Computed values

Calculations on a Zr atom (in C4H14N3Zr; bonded to 3 N, and to 2 N of the surface) of the adsorbed product of the step N-Zr(NMe2)3* + NH3 → N-Zr(NH2)(NMe2)2* + HNMe2 (earlier: Zr(NMe2)4 binds at N-H and loses NMe2 as HNMe2) on β-Si3N4(0001) with 6.0 NH2 and 6.0 NH per nm² (coverage 0.67 per nm²) with r2SCAN+rVV10 (remark: the product may have lower forms) yield a Zr-N bond length (min) of 2.06 Å, a longest Zr–N bond length of 2.14 Å, a shortest adsorbate–surface Zr–N distance of 2.16 Å, a longest Zr–N(surf) bond length of 2.59 Å and a height relative to the topmost heavy atom of the surface before adsorption of 1.5 Å.
Calculations on a Zr atom (bonded to 4 N, and to 3 Rh of the surface) of intact adsorbed Zr(NMe2)4 on bare Rh(111) (coverage 1.01 per nm²) with r2SCAN+rVV10 yield a Zr-N bond length (min) of 2.11 Å, a longest Zr–N bond length of 2.17 Å, a shortest adsorbate–surface Zr–Rh distance of 2.77 Å, a longest Zr–Rh(surf) bond length of 2.83 Å and a height relative to the topmost heavy atom of the surface before adsorption of 2.5 Å.
With r2SCAN+rVV10, we obtain for a Zr atom (in C6H18N3Zr; bonded to 3 N, and to 2 O of the surface) of the adsorbed product of the step O-H* + Zr(NMe2)4 → O-Zr(NMe2)3* + HNMe2 on hydroxylated wz-ZnO(0001) (5.6 μ-OH nm⁻²) (coverage 0.92 per nm²) (remark: the slab has an unscreened polarization field; the product may have lower forms) a Zr-N bond length (min) of 2.06 Å, a longest Zr–N bond length of 2.35 Å, a shortest adsorbate–surface Zr–O distance of 1.88 Å, a longest Zr–O(surf) bond length of 2.08 Å and a height relative to the topmost heavy atom of the surface before adsorption of 1.4 Å.
With r2SCAN+rVV10, we obtain for a Zr atom (in C6H17N2OZr; bonded to 2 N and O, and to 2 O of the surface) of the adsorbed product of the step O-Zr(NEtMe)3* + H2O → O-Zr(NEtMe)2(OH)* + HNEtMe (earlier: Zr(NEtMe)4 binds at O-H and loses NEtMe as HNEtMe) on hydroxylated monoclinic ZrO2(-111), with 4.5 bridging OH per nm² (coverage 0.75 per nm²) (remark: the product may have lower forms) a Zr-N bond length (min) of 2.09 Å, a longest Zr–N bond length of 2.21 Å, an interatomic distance between bonded Zr and O atoms of 2.09 Å, a shortest adsorbate–surface Zr–O distance of 1.91 Å, a longest Zr–O(surf) bond length of 2.20 Å and a height relative to the topmost heavy atom of the surface before adsorption of 1.2 Å.
With r2SCAN+rVV10, we obtain for a Zr atom (in C6H18N3Zr; bonded to 3 N, and to Si of the surface) of the adsorbed product of the step Si-H* + Zr(NMe2)4 → Si-Zr(NMe2)3* + HNMe2 on Si0.5Ge0.5(100)(2×1) surface with one hydrogen atom bonded to each end of every dimer (coverage 0.82 per nm²) (remark: one random arrangement of the alloy; the product may have lower forms) a Zr-N bond length (min) of 2.02 Å, a longest Zr–N bond length of 2.03 Å, a d(Zr–Si_surf) of 2.82 Å and a height relative to the topmost heavy atom of the surface before adsorption of 2.8 Å.
With r2SCAN+rVV10, we obtain for a Zr atom (in C6H18N3Zr; bonded to 3 N, and to 3 O of the surface) of reacted ZrCp(NMe2)3 (split into C6H18N3Zr (on Al and O) and C5H5 (on Al)) on clean α-Al2O3(0001) (coverage 0.73 per nm²) (remark: other products may be lower) a Zr-N bond length (min) of 2.01 Å, a longest Zr–N bond length of 2.34 Å, a shortest adsorbate–surface Zr–O distance of 2.16 Å, a longest Zr–O(surf) bond length of 2.24 Å and a height relative to the topmost heavy atom of the surface before adsorption of 1.5 Å.
Calculations on a Zr atom (bonded to 4 N) of gaseous tetrakis(diethylamido)zirconium (Zr(NEt2)4) (isolated molecule) with r2SCAN+rVV10 yield a Zr-N bond length (min) of 2.06 Å and a longest Zr–N bond length of 2.08 Å.